Computed values

Within PBEsol, a neutral W vacancy (site 2 of 6) in HfTiW14 (space group Cmmm) (32-atom cell, from the pure elements) is found to have a formation energy of 4.30 eV.
Within r2SCAN, a neutral Cu vacancy in Hf5Rh4Cu (space group P4/mmm) (40-atom cell, from the pure elements) is found to have a formation energy of 1.36 eV.
Within HSE06, Cᵢ[0] in RhPd₂In₄ (space group I4/mmm, tetragonal) (28-atom simulation cell, with respect to the elemental phases) (remark: doubtful: it includes the strain energy of another functional's geometry) is found to have a formation energy of 4.32 eV.
Within SevenNet-0 (machine-learned potential), a neutral Si vacancy in GeSiO4 (space group P-421m) (24-atom cell, from the pure elements) is found to have a formation energy of 14.34 eV.
A neutral Mo vacancy in α-MoB2 (space group P6/mmm) (24-atom cell, Mo-rich) was studied in AM05 (remark: doubtful: it includes the strain energy of another functional's geometry), where its formation energy equals 0.84 eV.
V_Ta[0] in TaRu₃ (space group C2/m, monoclinic) (Ta-rich environment, 32 atoms per supercell) was studied in r²SCAN+SOC, where its formation energy equals 4.41 eV.
A neutral Rh-on-Ta antisite in TaRhCu2 (space group I-4m2) (36-atom cell, from the pure elements) was studied in PET-MAD-S 1.6 (machine-learned potential), where its formation energy equals -0.01 eV.
Within LDA, Arᵢ[0] in Cs₃K₂AuAs₂ (space group R-3m, rhombohedral) (32-atom simulation cell, with respect to the elemental phases) (remark: doubtful: it includes the strain energy of another functional's geometry) is found to have a formation energy of 0.87 eV.
Within HSE06, V_In[0] (site 5 of 6) in ordered In₀.₇₅Ga₀.₁₂₅Al₀.₁₂₅P (space group R3m, rhombohedral) (48-atom simulation cell, with respect to the elemental phases) (remark: doubtful: it includes the strain energy of another functional's geometry) is found to have a formation energy of 5.29 eV.
Within r2SCAN, a neutral Zr vacancy (16-fold site) in Zr4ZnO2 (space group P21/m) (28-atom cell, from the pure elements) is found to have a formation energy of 2.24 eV.
Hᵢ[0] in BeCdHg₆Se₈ (space group P-42m, tetragonal) (32-atom simulation cell, with respect to the elemental phases) was studied in TM (remark: doubtful: it includes the strain energy of another functional's geometry), where its formation energy equals 1.15 eV.
Nᵢ[0] in Sr₄Ca₃Au₂ (space group C2/m, monoclinic) (27-atom simulation cell, with respect to the elemental phases) was studied in PBEsol, where its formation energy equals -1.62 eV.